* Zn₂GeSiN₄ (I4̄2m): DFT (PBEsol) Debye temperature from elastic constants 659.4 K
* Pb2CdSnSe4 (R3m), +1.6% uniaxial strain along [0001], other dimensions held: DFT (PBEsol) energy difference ΔE with respect to the unstrained lattice 1.667 meV per atom, σ (uniaxial, tension positive) 1.257 GPa
* ZrSn₂S₄Se₂ (Cm), +1.5% biaxial strain in the (010) plane: DFT-LDA energy difference ΔE with respect to the unstrained lattice 2.377 meV per atom, half-trace of the in-plane stress tensor (compression negative) 1.068 GPa
* H2Pb2Se2BrCl (Cm): DFT-LDA direction-averaged hole mass m_h (harmonic mean) 0.791 m₀